Calculated properties

formula; case; theory; remark; energy of the substitutional O above the most stable state of O there [eV]; energy of the interstitial O above the most stable state of O there [eV]
O diffusion along the coincidence interface of Cu(111) with Ta-terminated trigonal Ta2N(0001); periodic interface cell with 13:9 surface cells, 13.9° between the lattices, Ta₂N strain -1.2% × -1.2%; RPBE; "the same calculation in r2SCAN missed its lab check; an idealized interface"; 0.32; 0.00
O diffusion along the Σ3 (112)[1-10] symmetric tilt grain boundary in fcc Ir; -; r²SCAN; this method missed its lab check; 0.07; 0.00
volume diffusion of oxygen in aluminum; -; r²SCAN; this method missed its lab check; 0.62; 0.00
O diffusion in bulk hcp Ti; -; GGA-PBEsol; the same calculation in r2SCAN missed its lab check; 2.24; 0.00